Computed values

crystal, symmetry, case, method, remark, ionization potential [eV]
hexagonal AsLa2Sb(11-20) surface, "P63/mmc, no. 194", 8.8 Å thick film, r2SCAN meta-GGA, -, 3.50
orthorhombic As4Ga5P(100) surface, "Imm2, no. 44", 4.0 Å thick film, PBEsol+D3(BJ), -, 5.25
Sb2SSe2, R3m, "sheet, 2 layers", HSE06+D3, doubtful, 6.09
tetragonal HfN2OZr(100) surface, "I4mm, no. 107", 4.0 Å thick film, TM, -, 5.01
rhombohedral CdGaSbTe(11-20) surface, "R3m, no. 160", 8.8 Å thick film, TASK, -, 5.13
ilmenite-type sodium manganese trichloride(10-11) surface, -, 10.8 Å thick film, DFT-LDA, -, 5.39
trigonal MgPbSe3Sn(11-20) surface, "P3m1, no. 156", 4.1 Å thick film, HISS, -, 5.72
Bi2Sb2S3Se3, Pmc21, "sheet, 1 layer", rVV10, doubtful, 5.79